[r²SCAN+rVV10] SnPdSe4 (P2/m): area-normalized exfoliation energy = 22.3 meV/Å^2, layer exfoliation energy (ΔE_exf) = 92 meV per atom, E_exf (lower-energy stacking) = 23.5 meV/Å^2
[r²SCAN+rVV10] GeSbTe3 (R-3): area-normalized exfoliation energy = 17.9 meV/Å^2, layer exfoliation energy (ΔE_exf) = 82 meV per atom, monolayer ionization energy = 5.08 eV
[r²SCAN+rVV10] HfMnTe4 (P2/m): area-normalized exfoliation energy = 20.2 meV/Å^2, layer exfoliation energy (ΔE_exf) = 90 meV per atom, monolayer density of states at the Fermi level = 0.44 per eV per atom, monolayer work function = 5.11 eV, net magnetic moment of the monolayer = 3.25 μB per formula unit
[r²SCAN+rVV10] Cd(OH)Br (P63mc): area-normalized exfoliation energy = 45.0 meV/Å^2, layer exfoliation energy (ΔE_exf) = 137 meV per atom, rigid-layer exfoliation energy = 65.8 meV/Å^2, ΔV_vac across the monolayer = 3.59 eV, single-layer thickness (outermost atoms, center to center) = 3.66 Å
[r²SCAN+rVV10] C10H14MnO9 (P-1): area-normalized exfoliation energy = 22.7 meV/Å^2, layer exfoliation energy (ΔE_exf) = 39 meV per atom, monolayer ionization energy = 4.34 eV, χ (monolayer) = 1.43 eV
[r²SCAN+rVV10] C14H8Cl4K2O5 (C2/c): area-normalized exfoliation energy = 16.4 meV/Å^2, layer exfoliation energy (ΔE_exf) = 13 meV per atom, monolayer ionization energy = 6.49 eV, χ (monolayer) = 2.57 eV
[r²SCAN+rVV10] Bi2PbPo4 (R-3m): area-normalized exfoliation energy = 24.3 meV/Å^2, layer exfoliation energy (ΔE_exf) = 62 meV per atom, monolayer ionization energy = 5.05 eV
[r²SCAN+rVV10] BaSrAl2 (Cmcm): area-normalized exfoliation energy = 39.0 meV/Å^2, layer exfoliation energy (ΔE_exf) = 174 meV per atom, E_exf (lower-energy stacking) = 39.4 meV/Å^2, monolayer density of states at the Fermi level = 0.85 per eV per atom, monolayer work function = 2.59 eV
[r²SCAN+rVV10] C4H5EuN2O7S (P21/c): area-normalized exfoliation energy = 53.6 meV/Å^2, layer exfoliation energy (ΔE_exf) = 53 meV per atom, rigid-layer exfoliation energy = 66.2 meV/Å^2, monolayer ionization energy = 4.56 eV
[r²SCAN+rVV10] Ta2RhS6 (C2/m): area-normalized exfoliation energy = 22.9 meV/Å^2, layer exfoliation energy (ΔE_exf) = 74 meV per atom, monolayer density of states at the Fermi level = 0.21 per eV per atom, monolayer work function = 6.14 eV, single-layer thickness (outermost atoms, center to center) = 3.65 Å
[r²SCAN+rVV10] SnO (Pbcm): area-normalized exfoliation energy = 24.9 meV/Å^2, layer exfoliation energy (ΔE_exf) = 75 meV per atom, monolayer ionization energy = 5.32 eV, χ (monolayer) = 2.90 eV
[r²SCAN+rVV10] WP4O13 (P-1): area-normalized exfoliation energy = 22.5 meV/Å^2, layer exfoliation energy (ΔE_exf) = 49 meV per atom, monolayer ionization energy = 9.76 eV
[r²SCAN+rVV10] BiInSeS2 (P21/m): area-normalized exfoliation energy = 38.8 meV/Å^2, layer exfoliation energy (ΔE_exf) = 163 meV per atom, rigid-layer exfoliation energy = 51.5 meV/Å^2
[r²SCAN+rVV10] CrTi3Te8 (R-3m): area-normalized exfoliation energy = 19.6 meV/Å^2, layer exfoliation energy (ΔE_exf) = 80 meV per atom, E_exf (lower-energy stacking) = 21.8 meV/Å^2, monolayer density of states at the Fermi level = 0.26 per eV per atom, monolayer work function = 5.17 eV
[r²SCAN+rVV10] ZrNCl (R-3m): area-normalized exfoliation energy = 15.4 meV/Å^2, layer exfoliation energy (ΔE_exf) = 29 meV per atom, monolayer ionization energy = 6.95 eV, χ (monolayer) = 4.76 eV
[r²SCAN+rVV10] ZnBrCl (Cmc21): area-normalized exfoliation energy = 11.8 meV/Å^2, layer exfoliation energy (ΔE_exf) = 45 meV per atom, monolayer ionization energy = 7.66 eV, χ (monolayer) = 3.04 eV, single-layer thickness (outermost atoms, center to center) = 4.80 Å
[r²SCAN+rVV10] CdSrSbBr (R-3m): area-normalized exfoliation energy = 14.2 meV/Å^2, layer exfoliation energy (ΔE_exf) = 35 meV per atom, monolayer ionization energy = 4.71 eV, χ (monolayer) = 3.83 eV
[r²SCAN+rVV10] LuSeCl (Pmmn): area-normalized exfoliation energy = 14.1 meV/Å^2, layer exfoliation energy (ΔE_exf) = 51 meV per atom, monolayer ionization energy = 6.39 eV, χ (monolayer) = 3.73 eV
[r²SCAN+rVV10] PtS2 (P63mc): area-normalized exfoliation energy = 21.0 meV/Å^2, layer exfoliation energy (ΔE_exf) = 76 meV per atom, monolayer ionization energy = 6.68 eV
[r²SCAN+rVV10] CrTeSe4 (C2/m): area-normalized exfoliation energy = 18.9 meV/Å^2, layer exfoliation energy (ΔE_exf) = 77 meV per atom, E_exf (lower-energy stacking) = 20.1 meV/Å^2, monolayer density of states at the Fermi level = 0.22 per eV per atom, single-layer band overlap = 0.22 eV
[r²SCAN+rVV10] Ba4PN (P2/m): area-normalized exfoliation energy = 41.7 meV/Å^2, layer exfoliation energy (ΔE_exf) = 224 meV per atom, monolayer density of states at the Fermi level = 1.19 per eV per atom, monolayer work function = 3.07 eV, single-layer thickness (outermost atoms, center to center) = 3.26 Å
[r²SCAN+rVV10] Ba6RhPd (C2/m): area-normalized exfoliation energy = 37.9 meV/Å^2, layer exfoliation energy (ΔE_exf) = 269 meV per atom, monolayer density of states at the Fermi level = 0.69 per eV per atom, monolayer work function = 2.38 eV, single-layer thickness (outermost atoms, center to center) = 4.18 Å
[r²SCAN+rVV10] AlSCl (Pca21): area-normalized exfoliation energy = 12.1 meV/Å^2, layer exfoliation energy (ΔE_exf) = 38 meV per atom, monolayer ionization energy = 8.39 eV, χ (monolayer) = 3.24 eV
[r²SCAN+rVV10] Ti8BaS16 (P-3m1): area-normalized exfoliation energy = 23.5 meV/Å^2, layer exfoliation energy (ΔE_exf) = 38 meV per atom, monolayer density of states at the Fermi level = 0.45 per eV per atom, monolayer work function = 5.59 eV, single-layer thickness (outermost atoms, center to center) = 10.52 Å
[r²SCAN+rVV10] Nb4FeS8 (C2/m): area-normalized exfoliation energy = 27.1 meV/Å^2, layer exfoliation energy (ΔE_exf) = 40 meV per atom, monolayer density of states at the Fermi level = 0.37 per eV per atom, monolayer work function = 6.18 eV, single-layer thickness (outermost atoms, center to center) = 9.19 Å
[r²SCAN+rVV10] InSb2Se (R3m): area-normalized exfoliation energy = 28.1 meV/Å^2, layer exfoliation energy (ΔE_exf) = 102 meV per atom, monolayer density of states at the Fermi level = 0.68 per eV per atom, ΔV_vac across the monolayer = 0.92 eV, single-layer thickness (outermost atoms, center to center) = 5.26 Å
[r²SCAN+rVV10] RhLaCa (P3m1): area-normalized exfoliation energy = 51.8 meV/Å^2, layer exfoliation energy (ΔE_exf) = 247 meV per atom, E_exf (lower-energy stacking) = 53.8 meV/Å^2, monolayer density of states at the Fermi level = 0.98 per eV per atom, ΔV_vac across the monolayer = 0.03 eV
[r²SCAN+rVV10] ZnTeI (C2/m): area-normalized exfoliation energy = 16.4 meV/Å^2, layer exfoliation energy (ΔE_exf) = 86 meV per atom, monolayer ionization energy = 5.37 eV
[r²SCAN+rVV10] BeS (P-3m1): area-normalized exfoliation energy = 15.8 meV/Å^2, layer exfoliation energy (ΔE_exf) = 41 meV per atom, monolayer ionization energy = 6.84 eV, χ (monolayer) = 2.53 eV
[r²SCAN+rVV10] Y2N (R-3m): area-normalized exfoliation energy = 142.9 meV/Å^2, layer exfoliation energy (ΔE_exf) = 508 meV per atom, E_exf (lower-energy stacking) = 147.5 meV/Å^2, monolayer density of states at the Fermi level = 0.66 per eV per atom, monolayer work function = 3.78 eV
[r²SCAN+rVV10] AgPH2Se2 (C2/m): area-normalized exfoliation energy = 19.2 meV/Å^2, layer exfoliation energy (ΔE_exf) = 60 meV per atom, monolayer ionization energy = 4.90 eV, χ (monolayer) = 2.58 eV
[r²SCAN+rVV10] GeBi2Po4 (R-3m): area-normalized exfoliation energy = 24.7 meV/Å^2, layer exfoliation energy (ΔE_exf) = 60 meV per atom, monolayer ionization energy = 4.82 eV